DFT results

[HSE06] tungsten molybdenum oxide (W2MoO6) in No. 162: calculated energy gap = 0.00 eV